Computed values

formula & system & method & remark & initial-state contribution to the O 1s binding energy shift from the average over O atoms in the defect-free film [eV] & initial-state oxygen 1s core-electron binding energy minus that of the same atom without the defect [eV] \\
\hline
low-density amorphous InGaZnO$_{4}$ (5.24 g/cm³) & O atom (bonded to 2 In and 2 Ga; 2.92 Å from the defect) at an O vacancy holding one H (charge -1; as H on metal; the missing O was bonded to 2 In and 2 Zn; nearest metals Zn at 2.1 Å, In at 2.2 Å, In at 2.3 Å, Zn at 2.3 Å and Ga at 3.4 Å) & DFT (r2SCAN) & not checked against measurements; a learned potential made the glass; it may ionize in a larger cell; metals trap two of the electrons, and in HSE06 such forms are almost never as stable as charge +1; without the cell's charged background, about 0.2 eV higher per unit of positive charge; with the core hole its sign may differ & 0.30 & -0.25 \\